Crystal  Space group  Case  experimental value  Method  Remark  Result
Sc3Al  P63/mmc  -  -  DFT-PBEsol  -  atomic volume 21.0 Å3/atom
tetragonal Ti8ON4  P-4m2, #115  -  -  DFT (r2SCAN)  -  volumetric mass density 5.05 g cm⁻³; decomposition energy ΔE_d (compound minus competing phases) 53 meV/atom; atomization energy per atom 6.27 eV per atom; total density of states (TDOS) at E_F 0.60 per eV per atom
triclinic Al11O15N  P1, #1  (110)-oriented surface  -  DFT (r2SCAN)  may be polar  surface energy per unit area 1.86 J/m^2
B2O3-I  -  (10-10)-oriented surface  B2O3 (phase not stated): mean surface energy = 0.096 J/m² (solid)  DFT (r2SCAN)  -  surface energy per unit area 0.63 J/m^2
CaAs2O6  P-31m  -  -  hybrid DFT (HSE06)  -  calculated direct gap E_g^dir 5.97 eV
triclinic Cu2ZnSiSe2S2  P1, #1  -  -  DFT (r2SCAN)  -  modulus of rigidity 35 GPa; E 91 GPa
orthorhombic CsSm2CuSe4  Cmcm, #63  (110)-oriented surface  -  DFT (r2SCAN)  -  surface energy per unit area 0.46 J/m^2
triclinic CaPd7Se16O40  P-1, #2  -  -  HSE06+D3  -  calculated band gap 3.04 eV
Y6CuBi2  P-62m  no spin  -  DFT (r2SCAN)  -  atomic volume 28.4 Å3/atom
cubic ordered Mg0.25Cd0.75S  P-43m, #215  phosphorus incorporated on the sulfur sublattice  -  the study of a defect (r²SCAN+rVV10, along one configuration coordinate)  -  Huang–Rhys parameter S of the defect center 18.4; width of the acceptor-related luminescence band at room temperature 0.38 eV
rhombohedral Zn3Al2Te6  R3, #146  (11-20)-oriented surface  -  DFT (r2SCAN)  -  surface energy per unit area 0.37 J/m^2
diamond-cubic Ge  Fd-3m  -  density = 5.323 g/cm³ (diamond cubic, 293 K), cohesive energy = 3.85 eV per atom (diamond structure, single crystal)  DFT (r2SCAN)  -  volumetric mass density 5.28 g cm⁻³; decomposition energy ΔE_d (compound minus competing phases) 1 meV/atom; atomization energy per atom 3.88 eV per atom
hexagonal AgCuGa2O4  P-6m2, #187  oxygen self-interstitial  -  r²SCAN, against HSE06's band edges  -  donor level below the CBM 0.90 eV; deepest defect level measured from the nearest band edge 0.74 eV
orthorhombic Tb2Ni2Sn  Immm, #71  compare: mixture  -  BEEF-vdW  -  energy of formation ΔE_f at the BEEF-vdW level -0.591 eV per atom; BEEF-vdW ensemble spread in E_form 0.070 eV per atom; ensemble error estimate for the energy with respect to the mixture of competing phases 22 meV/atom; proportion of ensemble members predicting it to be more stable than the competing-phase mixture 74 %
monoclinic Pb7Ti8SiO24  Cm, #8  -  -  DFT (r2SCAN)  -  magnetic moment 0.00 μB/atom
tetragonal Ti2TaO6  P42/mnm, #136  neutral oxygen-site vacancy, O-rich chemical potentials  -  DFT (r2SCAN)  -  formation energy E_f 6.25 eV